Calculated properties

With DFT-HSE06, we obtain for the (Ta<sub>Zr</sub> + O<sub>i</sub>) complex in m-ZrO<sub>2</sub> (charge 0, spin 1/2, about C1 symmetry, nucleus: Zr with 8 O at 2.05 to 2.39 Å, 2.19 Å from the atom with the most spin) (remark: this charge is never the stable one; the isotropic part lacks core polarization) a b(⁹¹Zr) (axial hf coupling, A∥ = a + 2b) of 0.49 MHz.